Compound; Space group; Theory; Average nearest-neighbor distance around Rh (CN = 9) [angstrom]
Ca3RhCu; P21/m, #11; r2SCAN; 3.104